Task: estimate the PBEsol+DMFT result for Pd₃CoHf₂Ge₃ (space group Amm2).
Answer: highest long-lived on-site d-electron moment in the paramagnetic (PM) phase 0.258 μ_B, largest equal-time local magnetic moment of any d shell 1.435 μ_B and quasiparticle mass renormalization 1.140

Task: estimate the PBEsol result for PbLa₂SrO₆ (space group R3̄) (cell parameters taken from CaLa₂PbO₆).
Answer: me* 0.64 m_e

Task: estimate the BEEF-vdW result for Cu₂FeMnTe₄ (space group P4̄2m).
Answer: magnetic moment 0.00 μB per atom

Q: What does PBEsol give for InAuGeS₄ (space group I4̄)?
A: The formation enthalpy is -0.33 eV per atom.